formula; system; method; remark; upper-bound log10 k(p→∞) at 200 °C, with k in s⁻¹; upper-bound log10 k(p→∞) at 300 °C, with k in s⁻¹; upper-bound log10 k(p→∞) at 400 °C, with k in s⁻¹
gas-phase reaction SiBr(NMe2)3 → SiBr(NMe2)2 + NMe2; -; a collision-limit estimate on PBE0-D3(BJ); not checked against measurements; -22.2; -14.8; -9.7
gas-phase reaction SnMe3(NHEt) → SnMe3 + NHEt; -; a collision-limit estimate on PBE0-D3(BJ); not checked against measurements; -11.8; -6.4; -2.7
gas-phase reaction AlBr3(C2H4) → AlBr3 + C2H4; -; a collision-limit estimate on r2SCAN-D4//PBE0-D3(BJ); not checked against measurements; 11.4; 12.4; 13.1
gas-phase reaction Al(NMe2)2(OiPr) → Al(NMe2)(OiPr) + NMe2; -; a collision-limit estimate on PBE0-D3(BJ); not checked against measurements; -19.5; -12.6; -7.8
the gas-phase reaction P(NEtMe)3 → P(NEtMe)2 + NEtMe; -; a collision-limit estimate on PBE0-D3(BJ); not checked against measurements; -8.6; -3.4; 0.2
gas-phase reaction Fe(C6H6)(cod) → Fe(cod) + C6H6; cod: 1,5-cyclooctadiene; a collision-limit estimate on CCSD(T)//PBE0-D3(BJ); "not checked against measurements; a ground state's spin is unsure; a large T1 diagnostic"; -8.3; -3.3; 0.2
gas-phase reaction GePhCl3 → GeCl3 + Ph; -; a collision-limit estimate on r2SCAN-D4//PBE0-D3(BJ); not checked against measurements; -17.1; -10.7; -6.2
gas-phase reaction SeMe(OiPr) → SeMe + OiPr; -; a collision-limit estimate on PBE0-D3(BJ); not checked against measurements; -5.2; -1.1; 1.9
gas-phase reaction [Lu(OiPr)3]2 → 2 Lu(OiPr)3; -; a collision-limit estimate on ωB97M-V//PBE0-D3(BJ); not checked against measurements; -10.9; -4.8; -0.5
gas-phase reaction Al(NMe2)2(OH) → Al(NMe2)2 + OH; -; a collision-limit estimate on ωB97M(2)//PBE0-D3(BJ); not checked against measurements; -41.6; -31.3; -24.0
gas-phase reaction Nb(NtBu)Br3 → Nb(NtBu)Br2 + Br; -; a collision-limit estimate on PBE0-D3(BJ); not checked against measurements; -23.5; -16.2; -11.0
gas-phase reaction InH2(OSiMe3) → InH2 + OSiMe3; -; a collision-limit estimate on PBE0-D3(BJ); not checked against measurements; -24.1; -16.7; -11.5
gas-phase reaction Si(OMe)3(OEt) → Si(OMe)2(OEt) + OMe; -; a collision-limit estimate on PBE0-D3(BJ); not checked against measurements; -34.2; -24.8; -18.2
the gas-phase reaction [Hf(NHMe)4]2 → 2 Hf(NHMe)4; -; a collision-limit estimate on ωB97M-V//PBE0-D3(BJ); not checked against measurements; 3.3; 6.5; 8.7
the gas-phase reaction BiH2Et → BiH2 + Et; -; a collision-limit estimate on ωB97M-V//PBE0-D3(BJ); not checked against measurements; -1.8; 1.8; 4.3
gas-phase reaction MoO2 → MoO + O; -; a collision-limit estimate on ωB97M-V//PBE0-D3(BJ); not checked against measurements; -51.1; -39.2; -30.9
the gas-phase reaction [La(NH2)3]2 → 2 La(NH2)3; -; a collision-limit estimate on PBE0-D3(BJ); not checked against measurements; -4.4; -0.2; 2.6
the gas-phase reaction TaCl4(O2CH) → TaCl4 + O2CH; -; a collision-limit estimate on PBE0-D3(BJ); not checked against measurements; -22.2; -14.9; -9.8
gas-phase reaction SbCl2(NHMe) → SbCl2 + NHMe; -; a collision-limit estimate on ωB97M(2)//PBE0-D3(BJ); not checked against measurements; -10.6; -5.5; -1.9
gas-phase reaction SnCl3(OiPr) → SnCl3 + OiPr; -; a collision-limit estimate on ωB97M(2)//PBE0-D3(BJ); not checked against measurements; -16.2; -9.9; -5.5
the gas-phase reaction [Cu(NEtMe)]2 → 2 Cu(NEtMe); -; a collision-limit estimate on ωB97M(2)//PBE0-D3(BJ); not checked against measurements; -9.9; -4.6; -0.9
gas-phase reaction [Al(NH2)3]2 → 2 Al(NH2)3; -; a collision-limit estimate on CCSD(T)//PBE0-D3(BJ); "not checked against measurements; a structure keeps a stray imaginary mode"; -4.7; -0.6; 2.3
gas-phase reaction TiCl3(OCH2CF3) → TiCl3 + OCH2CF3; -; a collision-limit estimate on ωB97M-V//PBE0-D3(BJ); "not checked against measurements; unsure, as CCSD(T) disagrees"; -21.2; -14.2; -9.2
the gas-phase reaction ReCl2 → ReCl + Cl; -; a collision-limit estimate on PBE0-D3(BJ); "not checked against measurements; a ground state's spin is unsure"; -35.9; -26.7; -20.2